Simulation summary

At the DFT (LDA) level, neutral Va_In (site 2 of 5) in monoclinic ordered In₀.₆₂₅Al₀.₃₇₅As (Pm) (32-atom cell, from the pure elements) (remark: doubtful: it includes the strain energy of another functional's geometry) shows a formation energy of 3.46 eV.